Simulation summary

compound & symmetry & case & functional & average volume per atom [A^3/atom] \\
\hline
Ta-Ag compound Ta$_2$Ag & P4/nmm & - & DFT (PBEsol) & 17.3 \\
MgHg4SeTe4 & Imm2 & at 2 GPa & DFT (PBEsol) & 31.5 \\
BaSb$_2$Al$_2$O$_7$ & R32 & ε_[11$\bar{2}$0] = +1.2%, uniaxial & r2SCAN meta-GGA & 17.3 \\
CuAuGaBO4 & I-4 & - & HSE06 hybrid DFT & 10.6 \\
FrAg3S2 & P-3m1 & - & DFT (PBEsol) & 30.9 \\
gold rhodium oxide (AuRhO$_2$) & P6$_3$/mmc & - & r2SCAN meta-GGA & 12.7 \\
Mg$_4$SnSe$_2$Te$_3$ & R3m & biaxial ε$_∥$ = +1%, (0001) plane & HISS+SOC & 25.3 \\
TlMgZnBO$_3$Br$_2$ & R3 & - & mBEEF & 23.6 \\
Fe-Pt-Pd compound Fe$_2$PtPd & P4/mmm & - & DFT (PBEsol) & 13.3 \\
GaAl$_2$P$_2$As & P3m1 & - & DFT (PBEsol) & 21.1 \\
potassium silver oxide (KAgO$_2$) & C2/c & biaxial ε$_∥$ = +0.5%, (001) plane & PET-OMat-S (machine-learned potential) & 21.0 \\
cesium silver gold telluride (Cs$_2$AgAuTe$_2$) & P$\bar{6}$m2 & ε_[0001] = +0.5%, uniaxial & BEEF-vdW & 40.1 \\